DFT results

Calculations on PdNiRh4La2B2 (I4/mmm) with HSE06 (remark: without LO-TO splitting) yield an ω_max(Γ) of 582 cm^-1.
With PBEsol, we obtain for ZnHfZr (I4mm) (on the lattice of ZrTiZn) (remark: without LO-TO splitting) an ω_max(Γ) of 215 cm^-1.